Simulation summary

compound  symmetry  system  method  remark  result
ordered Rb$_{0.5}$Li$_{0.5}$Cl  Cmcm, orthorhombic  sulfur-for-chlorine substitution (S$_{\mathrm{Cl}}$) (4-fold site), 1 out of 24  r2SCAN+rVV10  -  net spin magnetic moment per cell 1 μ_B; largest on-site spin moment 0.655 μ_B
Sc$_4$CuC$_2$Sb  P$\bar{6}$m2, hexagonal  neutral antimony antisite on the copper site (Sb$_{\mathrm{Cu}}$), 32-atom cell, μ$_i$ = μ$_i$(pure element)  HSE06  doubtful: it includes the strain energy of another functional's geometry  formation energy E$_f$ -2.34 eV
HfZrV$_2$S$_8$  C2/m, monoclinic  atomically thin sheet, 1L nanosheet  rVV10  -  ΔE$_f$ -1.18 eV per atom
FeCo$_2$NiB$_4$  Pm, monoclinic  -  BEEF-vdW  -  density of states N(E) averaged over approximately E$_F$ ± 0.4 eV 0.396 states/eV per atom
Ti$_3$InN  R$\bar{3}$m, rhombohedral  sulfur-for-nitrogen substitution (S$_{\mathrm{N}}$), 1 out of 7  PBEsol+DMFT  -  maximum long-time d-shell magnetic moment in the paramagnetic phase 0.317 μ_B; largest equal-time local magnetic moment of any d shell 1.654 μ_B
SrZnAsF  P4/nmm  -  SevenNet-0 (machine-learned potential)  -  volume per atom 19.7 Å³ per atom
La$_2$IrPt$_3$Si$_4$  P$\bar{4}$m2, tetragonal  neutral lanthanum antisite on the platinum site (La$_{\mathrm{Pt}}$) (4-fold site), supercell size: 40 atoms  r²SCAN  -  density of states N(E) averaged over approximately E$_F$ ± 0.4 eV 0.418 states/eV per atom
Ba$_5$P$_3$  P6$_3$/mcm, hexagonal  -  PET-MAD-S 1.6 (machine-learned potential)  -  maximum phonon frequency at Γ (simulation cell) 212.8 1/cm
HfAuAg  P4/mmm, tetragonal  -  MACE-MPA-0 (machine-learned potential)  -  volume per atom 18.6 Å³ per atom
Mo$_{10}$CuRhAl$_4$  I$\bar{4}$2m, tetragonal  -  r²SCAN  -  crystallographic density D$_x$ 8.545 g/cm³; mean nearest-neighbor separation 2.512 Å; lattice parameter a 6.907 Å; length of lattice vector c 10.05 Å; average nearest-neighbor distance around Cu (CN = 14) 2.852 Å; average nearest-neighbor distance around Rh (CN = 14) 2.875 Å
Hf4GaGeC2  P-6m2  -  PBEsol  -  ΔE$_f$ -0.86 eV per atom
ordered ZrS0.5Se0.5Te  Pm, monoclinic  two-dimensional (2D) nanosheet, 3 layers  rVV10  -  cleavage energy 0.42 J/m²